Simulation summary

When Li6SbAs (P-6m2) (1 + 1 superlattice) is calculated with PBEsol+D3, the average volume per atom is 17.0 Å3/atom.
When CaAl2Te4 (Cccm) is calculated with r²SCAN, the average electron effective mass is 0.32 m0.
We ran LDA (VWN) on Mg2PdAg (P4/mmm) (remark: doubtful) and found that its electronic density of states near the Fermi level (within about 0.2 eV) is 0.343 states/eV per atom and its Fermi velocity averaged over the Fermi surface is 8.840 10⁵ m/s.
We ran r²SCAN on HgZn5Se2Te4 (P3m1) and found that its enthalpy of formation is -0.55 eV per atom.